At the DFT-PBEsol level, ordered In<sub>0.2</sub>Ga<sub>0.8</sub>P [R3m, No. 160] shows an average volume per atom of 21.1 Å3/atom.

At the DFT-r2SCAN level, ZnAlBO<sub>4</sub> [I-4, No. 82] ((001) biaxial strain, ε = -1.6%) shows an average volume per atom of 10.0 Å3/atom.